Calculated properties

| Compound | Case | Theory | Remark | Result |
|---|---|---|---|---|
| methyl-terminated OSG (SiCOH) with Me/Si ≈ 0.33 (Si₃₀C₁₀O₅₅H₃₀ cell) | reaction Si-O + HBr → Si-Br + H-O of one molecule with one Si-O bond, scission of a representative 1.62 Å bond, with 4 O around the attacked silicon and 2 Si subtending 137° at the leaving oxygen | PBE0-D3(BJ) on r²SCAN+rVV10 geometries | barely checked against measurements; the glass is a bond-switching model; probably about 0.2 eV too low, to judge by coupled cluster on molecules; the attacked bond doesn't fully break | ΔE‡ (relative to the separated gas molecule and glass) 1.38 eV; activation energy relative to the molecule's lowest-energy state next to the bond 1.38 eV |
| α-cristobalite SiO₂(101) with a single-silanol surface concentration of 4.9 × 10¹⁴ cm⁻² | reaction Mg-O-H* + TiCl4 → Mg-O-TiCl3* + HCl (next cycle's ligand exchange; following O-H* + MgCp2 → O-Mg(C5H5)* + CpH and then O-Mg(C5H5)* + H2O → O-Mg(OH)* + CpH; the grafted Mg is bonded to two O and one OH of the surface), lateral cell size 1.63 nm² | rev-vdW-DF2//r²SCAN+rVV10 | r2SCAN+rVV10 missed its lab check on barriers; the reference surface relaxed to a lower form; the starting fragment isn't quite the equation's | energy of the transition state with respect to the infinitely separated reactants -0.46 eV; back-reaction barrier from the surface-bound products 0.28 eV |
| B-doped silica glass with B/Si = 4/15 (simulated as Si₃₀B₈O₇₂) | reaction Si-O + H2 → Si-H + H-O of one molecule with one Si-O bond, at one 1.62 Å bond selected for a low transition-state energy, attacked Si coordinated by 4 O, leaving O by 1 B and 1 Si, Si–O–B angle 136° | r²SCAN+rVV10 | barely checked against measurements; the glass is a bond-switching model; probably about 0.2 eV too low, to judge by coupled cluster on molecules | ΔE‡ (relative to the separated gas molecule and glass) 2.28 eV; activation energy relative to the molecule's lowest-energy state next to the bond 2.40 eV |
| amorphous SiOCN with 11% H (modelled as Si40O40N18C10H14) | reaction Si-O + CH3OH → Si-OCH3 + H-O of one molecule with one Si-O bond, at one 1.6 Å bond picked as typical, with the attacked Si bonded to 3 O and 1 C, and the leaving O to 2 Si at an angle of 120° to the bond | PBE0-D3(BJ) on r²SCAN+rVV10 geometries | barely checked against measurements; the glass is a bond-switching model; probably about 0.2 eV too low, to judge by coupled cluster on molecules; the attacked bond doesn't fully break; a higher saddle may lie on the way | ΔE‡ (relative to the separated gas molecule and glass) 2.27 eV; activation energy relative to the molecule's lowest-energy state next to the bond 3.07 eV |
| amorphous LaAlO₃ network | reaction La-O + CH3OH → La-OCH3 + H-O of one molecule with one La-O bond, site-averaged over 3 representative bonds | r²SCAN on r²SCAN+rVV10 geometries | barely checked against measurements; a learned potential made the glass; probably about 0.2 eV too low, to judge by coupled cluster on molecules; the search is unsure in glasses with a metal; many such bonds gave no path; at some sites the attacked bond doesn't fully break; a higher saddle may lie on the way; at some sites it includes a lasting rearrangement of the glass | ΔE‡ (relative to the separated gas molecule and glass) 2.73 eV |
| amorphous ZrSiO₄ network | reaction Zr-O + NH3 → Zr-NH2 + H-O of one molecule with one Zr-O bond, at one representative 2.24 Å Zr–O bond, attacked Zr coordinated by 6 O, leaving O by 1 Si and 2 Zr at 106° and 129° to that bond | rev-vdW-DF2 on r²SCAN+rVV10 geometries | barely checked against measurements; a learned potential made the glass; other bonds change too; probably about 0.2 eV too low, to judge by coupled cluster on molecules; the search is unsure in glasses with a metal; the attacked bond doesn't fully break | ΔE‡ (relative to the separated gas molecule and glass) 2.42 eV |
| H-free a-SiO_xC_y with 9 at.% C (cell composition Si₄₂C₁₀O₆₄) | reaction Si-C + HCl → Si-Cl + H-C of one molecule with one Si-C bond, single typical site, bond length 1.89 Å, target Si coordination: 3 O and 1 C, leaving C coordination: 4 Si, angles to the bond at C: 107°, 114°, 117° | PBE0-D3(BJ) on r²SCAN+rVV10 geometries | barely checked against measurements; the glass is a bond-switching model; probably about 0.2 eV too low, to judge by coupled cluster on molecules | ΔE‡ (relative to the separated gas molecule and glass) 2.79 eV; activation energy relative to the molecule's lowest-energy state next to the bond 1.85 eV |
| amorphous As₂Se₃ network | reaction Se-Se + H2 → Se-H + H-Se of one molecule with one Se-Se bond, one 2.37 Å bond taken as representative, with the attacked Se bonded to 1 Se and 1 As and the leaving Se bonded to 1 Se and 1 As at an angle of 101° to the bond | rev-vdW-DF2 on r²SCAN+rVV10 geometries | barely checked against measurements; a learned potential made the glass; other bonds change too; probably about 0.2 eV too low, to judge by coupled cluster on molecules | ΔE‡ (relative to the separated gas molecule and glass) 1.50 eV; activation energy relative to the molecule's lowest-energy state next to the bond 1.45 eV |
| amorphous WO3 | reaction W-O + HF → W-F + H-O of one molecule with one W-O bond, at one 1.94 Å bond picked as typical, with the attacked W bonded to 6 O, and the leaving O to 2 W at an angle of 121° to the bond | rev-vdW-DF2 on r²SCAN+rVV10 geometries | barely checked against measurements; a learned potential made the glass; its cells are open ones, with large voids; probably about 0.2 eV too low, to judge by coupled cluster on molecules; the search is unsure in glasses with a metal; the attacked bond doesn't fully break | ΔE‡ (relative to the separated gas molecule and glass) 0.69 eV; activation energy relative to the molecule's lowest-energy state next to the bond 0.96 eV |
| amorphous InGaZnO₄ network | reaction Zn-O + CH3OH → Zn-OCH3 + H-O of one molecule with one Zn-O bond, lowest of all such bonds tested | r²SCAN+rVV10 | barely checked against measurements; a learned potential made the glass; probably about 0.2 eV too low, to judge by coupled cluster on molecules; the search is unsure in glasses with a metal; the molecule may have easier ways to react; a higher saddle may lie on the way | ΔE‡ (relative to the separated gas molecule and glass) 0.76 eV |
| Ge(110) terminated with one F per outermost Ge atom | etch step (*Ge)GeF3 + Br(g) → *Ge• + GeBrF3(g) (Br• breaking the last Ge-Ge back bond; once the site has reacted with 2 F2), A = 1.36 nm² per surface cell | rev-vdW-DF2//r²SCAN+rVV10 | r2SCAN+rVV10 missed its lab check on barriers; semilocal DFT tends to lower or remove radicals' barriers; without the halogen atom's spin-orbit coupling | ETS relative to the separated reactants -0.02 eV |
| amorphous SiCN:H with a hydrogen content of 21 at.% (simulation cell Si₄₆N₃₂C₂₆H₂₈) | reaction Si-H + HBr → Si-Br + H2 of one molecule with one Si-H bond, single representative bond, r = 1.5 Å, attacked Si: r(Si-H) = 1.50 Å, r(Si-C) = 1.82/1.84/1.88 Å, leaving H: bound to 1 Si | r²SCAN on r²SCAN+rVV10 geometries | barely checked against measurements; the glass is a bond-switching model; other bonds change too; this glass's gap and easiest reactions may be those of defects; probably about 0.2 eV too low, to judge by coupled cluster on molecules | ΔE‡ (relative to the separated gas molecule and glass) 1.85 eV; activation energy relative to the molecule's lowest-energy state next to the bond 0.41 eV |
| amorphous Al₂SiO₅ network | reaction Al-O + HCl → Al-Cl + H-O of one molecule with one Al-O bond, site-averaged over 2 representative bonds | rev-vdW-DF2 on r²SCAN+rVV10 geometries | barely checked against measurements; a learned potential made the glass; probably about 0.2 eV too low, to judge by coupled cluster on molecules; the search is unsure in glasses with a metal; many such bonds gave no path; the molecule may have easier ways to react; at some sites the attacked bond doesn't fully break; at some sites a higher saddle may lie on the way | ΔE‡ (relative to the separated gas molecule and glass) 2.96 eV |
| SiO₂ (amorphous, Si:OH = 6:1, model formula Si₃₆O₇₅H₆) | reaction Si-O + CH3OH → Si-OCH3 + H-O of one molecule with one Si-O bond, for one 1.63 Å Si–O bond chosen for its low-energy transition state, attacked Si coordinated by 4 O, leaving O by 2 Si, Si–O–Si angle 138° | r²SCAN on r²SCAN+rVV10 geometries | barely checked against measurements; the glass is a bond-switching model; probably about 0.2 eV too low, to judge by coupled cluster on molecules | ΔE‡ (relative to the separated gas molecule and glass) 0.45 eV; activation energy relative to the molecule's lowest-energy state next to the bond 0.74 eV |
| borophosphosilicate glass (BPSG) with 3 B and 2 P atoms per 14 Si atoms (Si₂₈B₆P₄O₇₅ cell) | reaction Si-O + H2S → Si-SH + H-O of one molecule with one Si-O bond, scission of a representative 1.62 Å bond, with 4 O around the attacked silicon and 2 Si subtending 143° at the leaving oxygen | r²SCAN on r²SCAN+rVV10 geometries | barely checked against measurements; the glass is a bond-switching model; probably about 0.2 eV too low, to judge by coupled cluster on molecules | ΔE‡ (relative to the separated gas molecule and glass) 2.44 eV; activation energy relative to the molecule's lowest-energy state next to the bond 1.72 eV |
| methylated silica glass (SiCOH) with equal numbers of methyl groups and Si atoms (simulation cell Si₂₂C₂₂O₃₃H₆₆) | reaction Si-CH3 + CH3OH → Si-OCH3 + CH4 of one molecule with one Si-CH3 bond, attack on Si bonded to 3 O and 1 C, cleaving one 1.84 Å bond to C that carries 3 H and 1 Si, at 111°, 111° and 112° to that bond, site chosen for low TS energy | r²SCAN+rVV10 | barely checked against measurements; the glass is a bond-switching model; probably about 0.2 eV too low, to judge by coupled cluster on molecules | ΔE‡ (relative to the separated gas molecule and glass) 1.47 eV; activation energy relative to the molecule's lowest-energy state next to the bond 2.04 eV |
| amorphous TiO₂ network | reaction Ti-O + H2S → Ti-SH + H-O of one molecule with one Ti-O bond, for one 1.88 Å Ti–O bond chosen for its low-energy transition state, attacked Ti coordinated by 6 O, leaving O by 3 Ti, Ti–O–Ti angles 94° and 131° to that bond | r²SCAN+rVV10 | barely checked against measurements; a learned potential made the glass; other bonds change too; probably about 0.2 eV too low, to judge by coupled cluster on molecules; the search is unsure in glasses with a metal; the attacked bond doesn't fully break; includes a lasting rearrangement of the glass; a higher saddle may lie on the way | ΔE‡ (relative to the separated gas molecule and glass) 0.77 eV |
| amorphous GeSe2 | reaction Ge-Se + NH3 → Ge-NH2 + H-Se of one molecule with one Ge-Se bond, mean over 3 typical bonds | r²SCAN on r²SCAN+rVV10 geometries | barely checked against measurements; a learned potential made the glass; probably about 0.2 eV too low, to judge by coupled cluster on molecules; a higher saddle may lie on the way; at some sites a higher saddle may lie on the way | ΔE‡ (relative to the separated gas molecule and glass) 1.43 eV; activation energy relative to the molecule's lowest-energy state next to the bond 1.30 eV |
| fluorinated In₂O₃(111) surface of the bixbyite phase at a F coverage of 3.4 nm⁻² | ligand transfer F* + SiCl3(CH3) → Cl* + SiFCl2(CH3), which hands Cl to a top In atom (originally bonded to 3 O and 3 F), A = 1.78 nm² per surface cell | rev-vdW-DF2//r²SCAN+rVV10 | r2SCAN+rVV10 missed its lab check on barriers | ETS relative to the separated reactants 0.49 eV; energy barrier of the back reaction from the adsorbed products 1.77 eV |
| hydrogenated amorphous Si network (H₁₂Si₁₀₈) in which 10% of the atoms are H | reaction Si-Si + HBr → Si-Br + H-Si of one molecule with one Si-Si bond, lowest of all such bonds tested | r²SCAN+rVV10 | barely checked against measurements; a learned potential made the glass; some cells of the glass have a lower form; probably about 0.2 eV too low, to judge by coupled cluster on molecules; the molecule may have easier ways to react; the attacked bond doesn't fully break | ΔE‡ (relative to the separated gas molecule and glass) -0.13 eV |
| porous organosilica glass (SiCOH) with Me/Si = 2/3 (simulation cell: Si₂₇C₁₈O₄₅H₅₄) | reaction Si-CH3 + CH3OH → Si-OCH3 + CH4 of one molecule with one Si-CH3 bond, attack on Si bonded to 3 O and 1 C, cleaving one 1.84 Å bond to C that carries 3 H and 1 Si, at 111°, 111° and 112° to that bond, site chosen for low TS energy | PBE0-D3(BJ) on r²SCAN+rVV10 geometries | barely checked against measurements; the glass is a bond-switching model; probably about 0.2 eV too low, to judge by coupled cluster on molecules | ΔE‡ (relative to the separated gas molecule and glass) 1.59 eV; activation energy relative to the molecule's lowest-energy state next to the bond 2.16 eV |
| amorphous CaMgSi2O6 | reaction Si-O + NH3 → Si-NH2 + H-O of one molecule with one Si-O bond, at one 1.62 Å bond picked for a low transition state, with the attacked Si bonded to 4 O, and the leaving O to 1 Si, 2 Mg and 1 Ca at angles of 77°, 96° and 147° to the bond | PBE0-D3(BJ) on r²SCAN+rVV10 geometries | barely checked against measurements; a learned potential made the glass; other bonds change too; probably about 0.2 eV too low, to judge by coupled cluster on molecules; the search is unsure in glasses with a metal; the highest of 3 saddles; the attacked bond doesn't fully break | ΔE‡ (relative to the separated gas molecule and glass) 1.04 eV |
| amorphous SnO2 | reaction Sn-O + H2O → Sn-OH + H-O of one molecule with one Sn-O bond, mean over 3 typical bonds | r²SCAN+rVV10 | barely checked against measurements; a learned potential made the glass; probably about 0.2 eV too low, to judge by coupled cluster on molecules; the search is unsure in glasses with a metal; many such bonds gave no path; at some sites the attacked bond doesn't fully break; at some sites it includes a lasting rearrangement of the glass | ΔE‡ (relative to the separated gas molecule and glass) 1.87 eV |
| amorphous TiSi₂O₆ network | reaction Si-O + NH3 → Si-NH2 + H-O of one molecule with one Si-O bond, one reaction site chosen for a low transition state: 1.66 Å bond, attacked Si 4-fold coordinated by O, leaving O linked to 1 Si and 1 Ti at 142° from the bond | r²SCAN+rVV10 | barely checked against measurements; a learned potential made the glass; other bonds change too; probably about 0.2 eV too low, to judge by coupled cluster on molecules; the search is unsure in glasses with a metal; the highest of 2 saddles; counted from a lower form of the glass | ΔE‡ (relative to the separated gas molecule and glass) -0.17 eV |
| fluorosilicate glass (SiOF) with 7% F (modelled as Si36F8O68) | reaction Si-F + H2S → Si-SH + HF of one molecule with one Si-F bond, at one 1.58 Å bond picked for a low transition state, with the attacked Si bonded to 1 F and 3 O, and the leaving F to 1 Si | r²SCAN on r²SCAN+rVV10 geometries | barely checked against measurements; the glass is a bond-switching model; probably about 0.2 eV too low, to judge by coupled cluster on molecules | ΔE‡ (relative to the separated gas molecule and glass) 1.81 eV; activation energy relative to the molecule's lowest-energy state next to the bond 2.03 eV |
| amorphous Ta2O5 | reaction Ta-O + CH3OH → Ta-OCH3 + H-O of one molecule with one Ta-O bond, at one 1.84 Å bond picked as typical, with the attacked Ta bonded to 6 O, and the leaving O to 2 Ta at an angle of 145° to the bond | r²SCAN+rVV10 | barely checked against measurements; a learned potential made the glass; other bonds change too; probably about 0.2 eV too low, to judge by coupled cluster on molecules; the search is unsure in glasses with a metal; the attacked bond doesn't fully break; includes a lasting rearrangement of the glass; a higher saddle may lie on the way; the search may have missed a lower form | ΔE‡ (relative to the separated gas molecule and glass) 1.74 eV |
| amorphous Hf₂Si₂O₅N₂ network | reaction Si-O + NH3 → Si-NH2 + H-O of one molecule with one Si-O bond, for one 1.65 Å bond taken as typical, between an attacked Si with 2 O and 2 N nearest neighbours and a leaving O with 1 Si and 2 Hf at 85° and 133° to the bond | rev-vdW-DF2 on r²SCAN+rVV10 geometries | barely checked against measurements; a learned potential made the glass; other bonds change too; probably about 0.2 eV too low, to judge by coupled cluster on molecules; the search is unsure in glasses with a metal; the highest of 2 saddles; includes a lasting rearrangement of the glass; a higher saddle may lie on the way | ΔE‡ (relative to the separated gas molecule and glass) 3.24 eV |
| NH₂/NH-terminated β-Si₃N₄(0001) (6.0 NH₂/nm², 6.0 NH/nm²) | etch step (*N)2(*NH)Si(SH) + HCl(g) → (*N)2(*NH)SiCl + H2S(g) (HCl replacing SH), 1.50 nm² slab model | RPBE//r²SCAN+rVV10 | r2SCAN+rVV10 missed its lab check on barriers; a higher saddle may lie on the way; a lower path may exist; the saddle may be that of another motion | ETS (relative to separated reactants) 1.39 eV; energy barrier for the back reaction from the adsorbed product complex 1.78 eV |
| clean InAs(001)-β2(2×4) | reaction PH2C(CH3)3(g) → PHC(CH3)3* + H* (dissociative adsorption) at the two atoms of one dimer (bare As and bare As), topmost dimer, cell area 2.96 nm² | RPBE//r²SCAN+rVV10 | r2SCAN+rVV10 missed its lab check on barriers | TS energy vs. separated reactants 1.47 eV; backward barrier from an intermediate 1.17 eV |
| Si₄₀C₄₄H₆₀ model of a-SiC:H at 42 at% H | reaction Si-H + HBr → Si-Br + H2 of one molecule with one Si-H bond, cleavage of one 1.49 Å bond chosen for a low-lying transition state, between an attacked Si bonded to 1 H and 3 C and a leaving H bonded to 1 Si | r²SCAN on r²SCAN+rVV10 geometries | barely checked against measurements; the glass is a bond-switching model; probably about 0.2 eV too low, to judge by coupled cluster on molecules | ΔE‡ (relative to the separated gas molecule and glass) 0.96 eV; activation energy relative to the molecule's lowest-energy state next to the bond 0.64 eV |
| amorphous La₂O₃ network | reaction La-O + NH3 → La-NH2 + H-O of one molecule with one La-O bond, for one 2.55 Å bond chosen for a low-energy transition state, attacked La bonded to 6 O, leaving O bonded to 4 La at 89°, 94° and 122° to that bond | r²SCAN+rVV10 | barely checked against measurements; a learned potential made the glass; other bonds change too; probably about 0.2 eV too low, to judge by coupled cluster on molecules; the search is unsure in glasses with a metal; the attacked bond doesn't fully break | ΔE‡ (relative to the separated gas molecule and glass) -0.07 eV |
| amorphous GeSe network | reaction Ge-Se + HCl → Ge-Cl + H-Se of one molecule with one Ge-Se bond, lowest of all such bonds tested | r²SCAN+rVV10 | barely checked against measurements; a learned potential made the glass; probably about 0.2 eV too low, to judge by coupled cluster on molecules; the molecule may have easier ways to react; the attacked bond doesn't fully break | ΔE‡ (relative to the separated gas molecule and glass) 0.24 eV |